Calculated properties

According to CCSD(T)//ωB97X-D3(BJ), the ionizing collision of an electron with a free IrH2F molecule producing IrHF + H⁺ + 2e (remark: not checked against measurements; a ground state's spin is unsure) has a thermochemical threshold energy at 0 K of 16.80 eV.

At the r2SCAN-D4//ωB97X-D3(BJ) level, the F⁺ + CHFC + 2e⁻ channel in electron ionization of gaseous CHF=CF (parent molecule: 1,2-difluorovinyl radical) (remark: not checked against measurements) shows a thermochemical threshold energy at 0 K of 22.31 eV.

At the PBE0-D3(BJ)//ωB97X-D3(BJ) level, the reaction GaF3(C2H4)(g) + e⁻ → GaF3⁻(g) + C2H4(g) (remark: not checked against measurements) shows a thermochemical threshold energy at 0 K of -1.16 eV.

According to PBE0-D3(BJ)//ωB97X-D3(BJ), the gas-phase dissociative ionization e⁻ + Ni(CO)3(py) → Ni(CO)3⁺ + pyridine + 2 e⁻ (py: pyridine) (remark: not checked against measurements; the double hybrid and the other functionals disagree) has a thermochemical threshold energy at 0 K of 8.57 eV.

At the B2GP-PLYP-D3(BJ)//ωB97X-D3(BJ) level, the gas-phase ion-pair formation e⁻ + WF5(NHMe) → WF5⁻ + NHMe⁺ (rearranged) + e⁻ (remark: not checked against measurements) shows a thermochemical threshold energy at 0 K of 7.11 eV.

According to r2SCAN-D4//ωB97X-D3(BJ), the gas-phase ion-pair formation e⁻ + MgH(NMe2) → Mg(NMe2)⁺ + H⁻ + e⁻ (remark: not checked against measurements; a ground state's spin is unsure) has a thermochemical threshold energy at 0 K of 8.86 eV.

At the B2GP-PLYP-D3(BJ)//ωB97X-D3(BJ) level, the gas-phase DI process e⁻ + Sb(CF3)2 → 2e⁻ + Sb(CF3)⁺ + CF3 (remark: not checked against measurements) shows a thermochemical threshold energy at 0 K of 11.13 eV.

At the PBE0-D3(BJ)//ωB97X-D3(BJ) level, the reaction PHBr2(g) + e⁻ → PHBr⁺(g) + Br⁻(g) + e⁻ (remark: not checked against measurements) shows a thermochemical threshold energy at 0 K of 8.46 eV.

At the B2GP-PLYP-D3(BJ)//ωB97X-D3(BJ) level, the gas-phase dissociative electron attachment e⁻ + GaH2(OEt) → GaH(OEt)⁻ + H (remark: not checked against measurements) shows a thermochemical threshold energy at 0 K of 1.84 eV.

According to B2GP-PLYP-D3(BJ)//ωB97X-D3(BJ), the gas-phase dissociative ionization e⁻ + Rh(allyl)3 → Rh(allyl)2⁺ + allyl + 2 e⁻ (remark: not checked against measurements) has a thermochemical threshold energy at 0 K of 8.56 eV.

According to r2SCAN-D4//ωB97X-D3(BJ), the gas-phase dissociative electron attachment e⁻ + Pd(allyl)2 → Pd(allyl) + allyl⁻ (remark: not checked against measurements) has a thermochemical threshold energy at 0 K of 2.66 eV.

At the r2SCAN-D4//ωB97X-D3(BJ) level, dissociative electron attachment to gas-phase SbH2I yielding H⁻ and SbHI (remark: not checked against measurements) shows a thermochemical threshold energy at 0 K of 1.90 eV.

At the CCSD(T)//ωB97X-D3(BJ) level, the gas-phase dipolar dissociation e⁻ + CF3CH2CH3 → CF3⁻ + C2H5⁺ + e⁻ (parent molecule: 1,1,1-trifluoropropane) (remark: not checked against measurements) shows a thermochemical threshold energy at 0 K of 10.67 eV.

According to PBE0-D3(BJ)//ωB97X-D3(BJ), the gas-phase dissociative ionization e⁻ + CoCl2(NCMe) → CoCl(NCMe)⁺ + Cl + 2 e⁻ (NCMe: acetonitrile) (remark: not checked against measurements) has a thermochemical threshold energy at 0 K of 10.54 eV.

At the ωB97M-V//ωB97X-D3(BJ) level, the gas-phase ion-pair formation e⁻ + In(SiMe3)Cl2 → In(SiMe3)Cl⁺ (rearranged) + Cl⁻ + e⁻ (remark: not checked against measurements) shows a thermochemical threshold energy at 0 K of 5.32 eV.

According to ωB97M-V//ωB97X-D3(BJ), dissociative electron attachment to gas-phase CuFCl yielding Cl⁻ and CuF (remark: not checked against measurements) has a thermochemical threshold energy at 0 K of -0.70 eV.

According to B2GP-PLYP-D3(BJ)//ωB97X-D3(BJ), the reaction AlCl(NH2)2(g) + e⁻ → Al(NH2)2⁻(g) + Cl(g) (remark: not checked against measurements) has a thermochemical threshold energy at 0 K of 4.24 eV.

At the CCSD(T)//ωB97X-D3(BJ) level, dissociative electron ionisation of an isolated SiI4 molecule into SiI3⁺, atomic iodine and 2 outgoing electrons (remark: not checked against measurements) shows a thermochemical threshold energy at 0 K of 9.93 eV.

At the r2SCAN-D4//ωB97X-D3(BJ) level, the gas-phase dissociative electron attachment e⁻ + dmap → (CH3)2NCH2C(O)CH3 + H⁻ (parent molecule: 1-dimethylamino-2-propoxyl radical) (remark: not checked against measurements) shows a thermochemical threshold energy at 0 K of 0.25 eV.

At the r2SCAN-D4//ωB97X-D3(BJ) level, dissociative electron capture by TaH yielding Ta⁻ + H in the gas phase (remark: not checked against measurements; includes a large, rough spin-orbit shift; a ground state's spin is unsure; an atom's spin-orbit lowering may be too small) shows a thermochemical threshold energy at 0 K of 2.39 eV.

At the r2SCAN-D4//ωB97X-D3(BJ) level, the reaction SnO(g) + e⁻ → Sn⁺(g) + O⁻(g) + e⁻ (remark: not checked against measurements) shows a thermochemical threshold energy at 0 K of 11.20 eV.

At the B2GP-PLYP-D3(BJ)//ωB97X-D3(BJ) level, the gas-phase dissociative ionization e⁻ + C2F5Cl → CF2Cl + CF3⁺ + 2 e⁻ (parent molecule: chloropentafluoroethane) (remark: this method's mean absolute error is over its lab check's limit) shows a thermochemical threshold energy at 0 K of 12.89 eV.

According to B2GP-PLYP-D3(BJ)//ωB97X-D3(BJ), the ionizing collision of an electron with a free SbH2(SH) molecule producing SbH(SH) + H⁺ + 2e (remark: not checked against measurements) has a thermochemical threshold energy at 0 K of 16.15 eV.

According to r2SCAN-D4//ωB97X-D3(BJ), dissociative electron ionisation of an isolated CH2ClBr molecule into CH2Cl⁺, atomic bromine and 2 outgoing electrons has a thermochemical threshold energy at 0 K of 11.52 eV.

At the CCSD(T)//ωB97X-D3(BJ) level, the gas-phase dissociative ionization e⁻ + NiCpH → NiH⁺ + Cp + 2 e⁻ (remark: not checked against measurements) shows a thermochemical threshold energy at 0 K of 11.74 eV.

According to CCSD(T)//ωB97X-D3(BJ), the reaction TeOBr2(g) + e⁻ → TeOBr⁺(g) + Br⁻(g) + e⁻ (remark: not checked against measurements) has a thermochemical threshold energy at 0 K of 7.66 eV.

At the CCSD(T)//ωB97X-D3(BJ) level, the gas-phase ion-pair formation e⁻ + CHF2CH2 → CHF2⁺ + CH2⁻ + e⁻ (parent molecule: 2,2-difluoroethyl radical) (remark: not checked against measurements) shows a thermochemical threshold energy at 0 K of 12.40 eV.

According to r2SCAN-D4//ωB97X-D3(BJ), the gas-phase ion-pair formation e⁻ + HfF2(NMe2)2 → HfF(NMe2)2⁺ + F⁻ + e⁻ (remark: not checked against measurements) has a thermochemical threshold energy at 0 K of 9.64 eV.

At the CCSD(T)//ωB97X-D3(BJ) level, the gas-phase ion-pair formation e⁻ + SiMe(OSiH3) → Si(OSiH3)⁺ + CH3⁻ + e⁻ (remark: not checked against measurements) shows a thermochemical threshold energy at 0 K of 9.32 eV.

According to B2GP-PLYP-D3(BJ)//ωB97X-D3(BJ), the gas-phase dissociative electron attachment e⁻ + SeBr(NH2) → SeBr + NH2⁻ (remark: not checked against measurements) has a thermochemical threshold energy at 0 K of 1.83 eV.

According to CCSD(T)//ωB97X-D3(BJ), the dipolar dissociation (DD) channel e⁻ + InF2(OH) → [OH]⁻ + [InF2]⁺ + e⁻ (gas phase) (remark: not checked against measurements) has a thermochemical threshold energy at 0 K of 10.72 eV.

At the CCSD(T)//ωB97X-D3(BJ) level, the gas-phase dissociative ionization e⁻ + GaMe2(PH3) → GaMe2⁺ + PH3 + 2 e⁻ (remark: not checked against measurements) shows a thermochemical threshold energy at 0 K of 6.24 eV.